Computed values

Task: estimate the TASK result for CaScPt2Al (I-4m2).
Answer: density of states within about 0.4 eV of the Fermi energy 0.478 states/eV per atom